Calculated properties

| Compound | Space group | System | Functional | Remark | Result | experiment |
|---|---|---|---|---|---|---|
| Sb4Se3Te3 | - | Bi at the Te position (Bi_{Te}) (site 2 of 3) in a sheet, 8.33% Bi | HSE06 hybrid DFT | doubtful | ionization potential (IP) 5.21 eV | - |
| CdCu2 | #139 | - | PET-MAD-S 1.6 (machine-learned potential) | - | heat of formation 0.05 eV/atom | CdCu2 (MgZn2 type (C14), P63/mmc): formation enthalpy -6.4 kJ/mol (298 K) |
| In3PAsSb | Cm | - | PET-OMat-S (machine-learned potential) | - | Hill-averaged shear modulus GH 24.34 GPa; Young's modulus E in the Hill approximation 62.14 GPa; polycrystalline Poisson's ratio ν (Hill average) 0.277; empirically predicted hardness HV 3.675 GPa | - |
| Al3As2Sb | Cm | Te substituting for Sb, 1 in 5 | GGA-PBEsol | - | calculated largest spacing between adjacent energy levels near the Fermi level 1.070 eV; calculated gap between the highest occupied and lowest unoccupied levels 0.000 eV | - |
| WMoO6 | Pmn21 | sheet, 2 layers | rev-vdW-DF2 | - | hole effective mass (harmonic mean over directions) 1.203 m0 | - |
| HfO6Sr2Ti(1 0 0) surface | #87 | 11.2 Å film | GGA-PBEsol | - | EA 3.17 eV | - |
| BrCl3Na4 | #71 | neutral vacancy on the Cl sublattice (V_{Cl}) (site 1 of 2), under -0.75% of biaxial strain in the (100) plane, 32-atom cell | GGA-PBE | doubtful | net spin magnetisation per cell 1.002 μB | - |
| AlInS3 | #194 | neutral vacancy on the S sublattice (V_{S}) (3-fold site), 30-atom cell | GGA-PBEsol | - | average outward relaxation of the first-neighbor shell around the defect 0.011 angstrom; maximum host-atom displacement 0.580 angstrom | - |
| In4HfGeSi2O14 | Cm | - | r2SCAN meta-GGA | - | energy of mixing ΔE_mix (reference states: In2GeSiO7 and In2HfSiO7, both in space group Cm) 11.76 meV per atom | - |
| Pb5S4Te(1 1 0) surface | #12 | 8.2 Å film | r2SCAN+rVV10 | - | calculated band gap 1.39 eV | - |
| Cd3HgSTe3 | R3m | - | r2SCAN meta-GGA | - | C33 59.80 GPa; C44 12.09 GPa; polycrystalline Poisson's ratio ν (Hill average) 0.343; polycrystalline longitudinal elastic wave velocity vl 3.139 km s⁻¹; aggregate shear-wave velocity VS 1.536 km s⁻¹; Debye temperature derived from elastic moduli 160.7 K | - |
| α-MoO3 | Pnma | sheet, 1 layer | RPBE | - | ionization potential (IP) 8.13 eV | MoO3 (Pnma): ionisation energy 9.5 eV |
| HfN2Zr | #6 | B at the N position (B_{N}) (site 1 of 6), 1 in 12 | r2SCAN meta-GGA | doubtful | ΔE_sub 2.00 eV | - |
| NiRu(11-20) surface | #166 | 5.2 Å film | r2SCAN meta-GGA | - | γ_surf 2.77 J m⁻² | - |
| Ti4Al2CN | P-3m1 | - | GGA-PBEsol | - | lattice constant a 3.005 angstrom; lattice constant c 13.56 angstrom; density 4.251 g cm⁻³; mean nearest-neighbor separation 2.264 angstrom; shortest interatomic distance 2.070 angstrom | Ti2AlC0.5N0.5 (alloy, hexagonal, P63/mmc): density 4.2 g/cm³ (polycrystal, experimental density) |
| Al2GaInP4 | #156 | neutral vacancy on the Ga sublattice (V_{Ga}), 32-atom cell | GGA-PBEsol | - | average outward relaxation of the first-neighbor shell around the defect -0.081 angstrom; maximum host-atom displacement 0.100 angstrom | - |
| AgCo(11-20) surface | #187 | 8.0 Å film | GGA-PBEsol | - | WF 4.30 eV | - |
| NaMnP | P4/nmm | (100) surface, 11.1 Å film | r2SCAN meta-GGA | - | calculated band gap 0.00 eV | - |
| HfVO4 | - | sheet | RPBE | - | magnetization M 0.17 μ_B/atom | - |
| PtRu(11-20) surface | #187 | 6.9 Å film | r2SCAN meta-GGA | - | mean nearest-neighbor separation 2.584 angstrom; distance between the top and bottom atomic planes of the slab 5.375 angstrom; shortest interatomic distance 2.512 angstrom | - |
| PbSnS2 | R-3m | (10-10) surface, 4.8 Å film | GGA-PBE | - | γ_surf 0.19 J m⁻² | - |
| Al2OsRh(1 1 0) surface | #225 | 16.9 Å film | GGA-PBE | doubtful | electronic density of states near the Fermi level (within about 0.2 eV) 0.453 states/eV per atom | - |
| MnCo3 | Pmmm | - | MEAM (force field) | - | frequency of the lowest Γ-point optical mode (negative values denote imaginary frequencies) 131.7 cm⁻¹ | - |
| Co3Ge2Se2 | #166 | - | WC | - | average volume per atom 14.7 Å^3/atom | - |